Calculated properties

Sb2SeTe2, sheet by DFT (PBEsol) → m$_{h}$* (harmonic average over directions) 0.288 m_0